{"compound": "Ru(0001)-(2×2) with 0.25 ML of O in hcp sites", "system": "N atom (bonded to H, C and N; donating an H bond to O) of intact adsorbed 1,2,4-triazole, coverage 0.99 × 10¹⁴ cm⁻²", "method": "RPBE ΔSCF on r2SCAN+rVV10 geometries", "remark": "its lab check passed, but had no case like this", "Fermi-referenced N 1s XPS binding energy calibrated to a single measured peak [eV]": 400.76}
{"compound": "clean AlN(10-10) surface", "system": "N atom (in C4H13N2Si; bonded to 2 C and Si, and to Al of the surface) of reacted SiH(NMe2)3 (split into C4H13N2Si (on Al and N) and C2H6N (on Al)), coverage 1.08 × 10¹⁴ cm⁻²", "method": "r2SCAN ΔSCF on r2SCAN+rVV10 geometries", "remark": "its lab check passed, but had no case like this; other products may be lower", "N 1s binding energy (referenced to the vacuum level of the adsorbate-free surface, calibrated to one measured line) [eV]": 404.34, "XPS chemical shift of N 1s from the substrate component [eV]": 3.24, "N 1s XPS shift due to initial-state effects, measured from the substrate's own peak [eV]": 2.63, "final-state term of ΔE_B(N 1s) relative to the substrate peak [eV]": 0.61}
{"compound": "clean Rh(111) surface", "system": "N atom (in C4H12N2Si; bonded to 2 C and Si) of reacted SiH2(NMe2)2 (split into C4H12N2Si (on Rh) and 2 × H (on Rh)), coverage 1.01 × 10¹⁴ cm⁻²", "method": "r2SCAN ΔSCF on r2SCAN+rVV10 geometries", "remark": "its lab check passed, but had no case like this; other products may be lower", "Fermi-referenced N 1s XPS binding energy calibrated to a single measured peak [eV]": 398.37}
{"compound": "gaseous N,N-dimethylpropylamine (NMe2Pr)", "system": "N atom (bonded to 3 C), molecule in isolation", "method": "RPBE ΔSCF on r2SCAN+rVV10 geometries", "N 1s binding energy (referenced to the vacuum level, calibrated to one measured line) [eV]": 404.49, "E_B(N 1s) − E_B(N 1s of N bonded to 3 H in gas-phase NH₃) [eV]": -1.03}
{"compound": "Mo(110)-(2×1) with 0.5 ML of O in threefold hollow sites", "system": "N atom (in C2H6N; bonded to 2 C, and to 2 Mo of the surface) of reacted HfCp(NMe2)3 (split into C9H17HfN2 (on Mo and O) and C2H6N (on Mo)), coverage 0.89 × 10¹⁴ cm⁻²", "method": "r2SCAN ΔSCF on r2SCAN+rVV10 geometries", "remark": "its lab check passed, but had no case like this; other products may be lower", "Fermi-referenced N 1s XPS binding energy calibrated to a single measured peak [eV]": 398.33}
{"compound": "β-Si₃N₄ (0001) with surface densities of 6.0 nm⁻² for NH₂ and 6.0 nm⁻² for NH", "system": "N atom (in C6H18N3Zr; bonded to 2 C and Zr; accepting an H bond from N; one of 3 alike) of the adsorbed product of the step N-H* + Zr(NMe2)4 → N-Zr(NMe2)3* + HNMe2, coverage 0.67 × 10¹⁴ cm⁻²", "method": "PBEsol ΔSCF on r2SCAN+rVV10 geometries", "remark": "its lab check passed, but had no case like this; the product may have lower forms", "N 1s binding energy (referenced to the vacuum level of the adsorbate-free surface, calibrated to one measured line) [eV]": 401.39, "XPS chemical shift of N 1s from the substrate component [eV]": 0.84}
{"compound": "bare Si(100), with buckled dimers (p(2×2))", "system": "N atom (bonded to 2 C and Zr, and to Si of the surface; one of 2 alike) of intact adsorbed Zr(NMe2)4, coverage 0.85 per nm²", "method": "PBEsol ΔSCF on r2SCAN+rVV10 geometries", "remark": "its lab check passed, but had no case like this", "N 1s binding energy (referenced to the vacuum level of the adsorbate-free surface, calibrated to one measured line) [eV]": 404.29}
{"compound": "SiO₂ (amorphous, 4.1 surface OH per nm²)", "system": "N atom (in a molecule with no bond to the surface; bonded to 2 C and Si; accepting an H bond from O; one of 2 alike) of intact adsorbed SiH(NMe2)3, coverage 0.69 × 10¹⁴ cm⁻²", "method": "HSE06 ΔSCF on r2SCAN+rVV10 geometries", "remark": "its lab check passed, but had no case like this; one small patch, and a learned potential made the glass; the surface is metastable, as it has a lower form", "N 1s binding energy (referenced to the vacuum level of the adsorbate-free surface, calibrated to one measured line) [eV]": 404.38}
{"compound": "clean GaN(10-10) surface", "system": "surface N atom (bonded to H and 3 Ga; level with the adsorbate-free surface's top heavy atom) beside reacted acetic acid (split into C2H3O2 (on Ga) and H (on N)), coverage 1.01 × 10¹⁴ cm⁻²", "method": "r2SCAN ΔSCF on r2SCAN+rVV10 geometries", "remark": "its lab check passed, but had no case like this; other products may be lower", "N 1s binding energy (referenced to the vacuum level of the adsorbate-free surface, calibrated to one measured line) [eV]": 402.91, "XPS chemical shift of N 1s from the substrate component [eV]": 1.12, "N 1s XPS shift due to initial-state effects, measured from the substrate's own peak [eV]": 0.37, "final-state term of ΔE_B(N 1s) relative to the substrate peak [eV]": 0.75}
{"compound": "clean TiN(100) surface", "system": "N atom (bonded to 2 C and Si, and to Ti of the surface) of intact adsorbed trimethyl(pyrrolidino)silane, coverage 0.86 × 10¹⁴ cm⁻²", "method": "r2SCAN ΔSCF on r2SCAN+rVV10 geometries", "remark": "its lab check passed, but had no case like this; the hole is probably overscreened in this small cell", "Fermi-referenced N 1s XPS binding energy calibrated to a single measured peak [eV]": 400.32, "XPS chemical shift of N 1s from the substrate component [eV]": 3.10, "final-state term of ΔE_B(N 1s) relative to the substrate peak [eV]": 1.69}
{"compound": "InGaZnO₄ (amorphous, 6.9 surface OH per nm²)", "system": "N atom (bonded to 2 C and Si; accepting an H bond from O) of intact adsorbed SiH(NMe2)3, coverage 0.86 × 10¹⁴ cm⁻²", "method": "r2SCAN ΔSCF on r2SCAN+rVV10 geometries", "remark": "its lab check passed, but had no case like this; one small patch, and a learned potential made the glass; the surface is metastable, as it has a lower form; at best metastable, as a reacted form is lower", "N 1s binding energy (referenced to the vacuum level of the adsorbate-free surface, calibrated to one measured line) [eV]": 403.30}
{"compound": "amorphous Al2O3 with 7.2 OH per nm²", "system": "N atom (bonded to 2 C, and to Al of the surface) of intact adsorbed imidazole, coverage 0.90 per nm²", "method": "PBEsol ΔSCF on r2SCAN+rVV10 geometries", "remark": "one small patch, and a learned potential made the glass; the surface is metastable, as it has a lower form", "N 1s binding energy (referenced to the vacuum level of the adsorbate-free surface, calibrated to one measured line) [eV]": 405.52}